First-principles data

Compound, Space group, Case, Theory, Volume [Å³/atom]
gamma-InSe, -, P = 4.5 GPa, HSE06+D3(BJ), 25.5
MgTiAu₄, "Cmmm, No. 65", -, r2SCAN, 17.0